{"compound": "BaTiN2", "space_group": "P4/nmm", "method": "DFT (r2SCAN)", "mean longitudinal polar phonon [meV]": 58}
{"compound": "half-Heusler TiIrSb", "space_group": "F-43m, #216", "method": "DFT (r2SCAN)", "mean longitudinal polar phonon [meV]": 32}